First-principles data

monoclinic HfO2 (P21/c), interstitial Mo, charge -3, spin 1/2, about C1 symmetry, nucleus: O with 3 Hf at 2.01 to 2.14 Å, 3.1 Å from the atom with the most spin; HSE06 (remark: this charge is never the stable one); ¹⁷O HFC principal value Aii (lowest in magnitude): -13.5 MHz; ¹⁷O A-tensor eigenvalue of intermediate magnitude: -13.6 MHz; ¹⁷O HFC principal value Aii (greatest in magnitude): -29.9 MHz; core correction A1c to the ¹⁷O Fermi-contact hyperfine coupling: 4.21 MHz
α-quartz SiO2 (P3221, trigonal), nitrogen in an interstitial position, charge -2, spin 1/2, about C1 symmetry, nucleus: O with 2 Si at 1.71 to 1.76 Å, part of the defect, 2.14 Å from the atom with the most spin; HSE06 (remark: this charge is never the stable one); ¹⁷O HFC principal value Aii (lowest in magnitude): 20.9 MHz; ¹⁷O A-tensor eigenvalue of intermediate magnitude: 21.7 MHz; ¹⁷O HFC principal value Aii (greatest in magnitude): -114 MHz; core correction A1c to the ¹⁷O Fermi-contact hyperfine coupling: 38.0 MHz